First-principles data

Crystal, Symmetry, System, Theory, Energy relative to the unstrained cell [meV/atom], "Mean in-plane stress, positive in tension [GPa]"
Ga4Na9, "Cmcm, #63", +3% (001) biaxial strain, MACE-MPA-0 (machine-learned potential), 5.540, 1.020
Al3AsIn5P7, "Cm, #8", -3% (001) biaxial strain, PET-OMAD-S (machine-learned potential), 12.57, -2.942